Calculated properties

Task: estimate the LAK on r2SCAN geometries result for a Ga atom (neighbours O at 1.79, 1.84 and 1.86 Å; nearest metal Ga at 3.03 Å; 2.0 Å from the defect) at an O vacancy (charge +1; the missing O was bonded to 1 In and 2 Ga; nearest metals Ga at 1.8 Å, Ga at 2.0 Å, In at 2.5 Å, In at 3.2 Å and Ga at 3.7 Å) in a-InGaZnO4 (cooling rate 3 K/ps) (remark: a learned potential made the glass; this form is never the stable one in HSE06).
Answer: s-projected atomic spin population (PAW sphere) 0.027 electrons, α minus β p-electron population in the atom's PAW sphere 0.054 electrons and d-projected spin population within the atomic PAW sphere 0.010 electrons